Calculated properties

compound  symmetry  system  functional  remark  result
WMnO₄  Cmcm, No. 63  neutral vacancy on the tungsten sublattice, 36-atom simulation cell  optPBE-vdW  not the ground state; doubtful  net spin magnetisation per cell 26 μB; maximum spin magnetic moment on a single atom 4.422 μB
InZn₂PN₄  Pmn2₁, No. 31  mercury-for-indium substitution, on 1 of 4 sublattice sites  r2SCAN+D3(BJ)-ATM  -  net spin magnetisation per cell 0.928 μB; maximum spin magnetic moment on a single atom 0.132 μB
4H-GeC  -  neutral vacancy on the germanium sublattice (site 2 of 2), 32-atom simulation cell  MS-B86bl  -  net spin magnetisation per cell 0.000 μB; maximum spin magnetic moment on a single atom 0.348 μB
defect chalcopyrite Al₂ZnTe₄  -  lead-for-aluminum substitution (site 2 of 2), on 1 of 10 sublattice sites  vdW-DF-cx  -  net spin magnetisation per cell 0.968 μB; maximum spin magnetic moment on a single atom 0.163 μB
Ga₃In₅Te₂Se₆  P3m1, No. 156  neutral indium-on-selenium antisite defect (site 5 of 6), 48-atom simulation cell  rVV10  doubtful: the moment doesn't fit the electron count, so bands are partly filled on this k-mesh  net spin magnetisation per cell 0.750 μB; maximum spin magnetic moment on a single atom 0.086 μB
In₂PAs  Pmm2, No. 25  neutral vacancy on the indium sublattice (site 3 of 5), 32-atom simulation cell  r2SCAN+D4  doubtful  net spin magnetisation per cell 0.915 μB
InAsS₄  I4̄, No. 82  cadmium-for-indium substitution, on 1 of 5 sublattice sites  TM  doubtful: the moment doesn't fit the electron count, so bands are partly filled on this k-mesh  net spin magnetisation per cell 0.699 μB; maximum spin magnetic moment on a single atom 0.057 μB
W3MoS2Se6  Cm  Nb substituting for W (next to 6 Se), 1 in 6  r2SCAN+D3(BJ)  doubtful  net spin magnetisation per cell 0.161 μB; maximum spin magnetic moment on a single atom 0.055 μB
zinc-blende ZnSe  F-43m  Ir substituting for Zn, 1 in 16  r²SCAN  -  net spin magnetisation per cell 3 μB; maximum spin magnetic moment on a single atom 1.600 μB
Zn2SeTe  P3m1  neutral Zn vacancy (site 4 of 8), 48-atom cell  BEEF-vdW  doubtful: the moment doesn't fit the electron count, so bands are partly filled on this k-mesh  net spin magnetisation per cell 0.859 μB; maximum spin magnetic moment on a single atom 0.114 μB
TlCsCl₂  R3m, No. 160  cadmium-for-thallium substitution, with 25% cadmium  LDA  -  net spin magnetisation per cell 1 μB; maximum spin magnetic moment on a single atom 0.229 μB
SnNiCu₂O₄  P2/m, No. 10  cobalt-for-copper substitution (site 2 of 2), with 6.25% cobalt  r²SCAN  -  net spin magnetisation per cell 18 μB; maximum spin magnetic moment on a single atom 1.912 μB